First-principles data

Bi, (0001) film, about 8 Å thick by PBE+SOC → density of states N(E) averaged over approximately EF ± 0.2 eV 0.190 states/eV per atom
FeCl2 (R-3m, rhombohedral), 2D slab, 4 layers by rev-vdW-DF2 → work function φ 5.69 eV
Sn2PbSi (R3m, rhombohedral), (11-20) surface plane, 6.7 Å film by DFT (PBEsol) → work function φ 4.61 eV
hexagonal NbSi2, (0001) surface plane, 6.6 Å film by RPBE → density of states N(E) averaged over approximately EF ± 0.2 eV 0.950 states/eV per atom
CsKPtCl3Br3 (R3m, rhombohedral), (11-20) surface plane, 7.5 Å film by DFT (PBEsol) → theoretical Eg^dir 1.738 eV
Hf2Nb2C2PN (I4/mmm, tetragonal) by DFT (PBEsol) → atomic volume 12.7 Å³/atom
Be4CuZn (F-43m, cubic) by SCAN (remark: doubtful: it includes the strain energy of another functional's geometry) → formation enthalpy -0.13 eV atom⁻¹
MgSnS2 (P4/mmm, tetragonal), (110) surface plane, 11.2 Å film by DFT-LDA → work function φ 3.86 eV